{"compound": "fluorite-type AuIn₂", "method": "r²SCAN", "remark": "not checked against measurements", "share of the projected density of states at the Fermi level (Au s orbitals) [%]": 3, "share of the projected density of states at the Fermi level (Au p orbitals) [%]": 5, "share of the projected density of states at the Fermi level (Au d orbitals) [%]": 9, "share of the projected density of states at the Fermi level (In s orbitals) [%]": 23, "share of the projected density of states at the Fermi level (In p orbitals) [%]": 60, "share of the projected density of states at the Fermi level (In d orbitals) [%]": 1}